DFT results

Task: estimate the transition-state theory on HSE06-D3(BJ)//r²SCAN+rVV10 result for the reaction AsH3(g) → AsH2* + H* (dissociative adsorption) at neighbouring atoms of two dimers in one row (bare Si and bare Si) on clean Si(001)-2×1 (2.36 nm² cell) (remark: r2SCAN+rVV10 missed its lab check on barriers; a state with two lone dangling bonds may have a lower, spin-polarized form).
Answer: log10 of the rate constant in s⁻¹ from the adsorbed state at 400 °C 10.6, log10 of the rate constant in s⁻¹ from the adsorbed state at 600 °C 11.0, log10 of the rate constant in s⁻¹ from the adsorbed state at 800 °C 11.3 and log10 of the rate constant in s⁻¹ from the adsorbed state at 1000 °C 11.5